We ran PET-OMat-S (machine-learned potential) on orthorhombic TaV3Cu4 (space group Pmm2) (remark: without LO-TO splitting) and found that its highest zone-center phonon is 278 cm⁻¹. We ran PBEsol on Ag3O2 (space group R-3m) (remark: without LO-TO splitting) and found that its highest zone-center phonon is 564 cm⁻¹.